ordered W₀.₅Mo₀.₅Si₂, (100) film, about 8 Å thick ({001} on the underlying tetragonal axes), with Al for the outermost Si by DFT (LDA) → density of states within about 0.2 eV of the Fermi level 0.778 states/eV per atom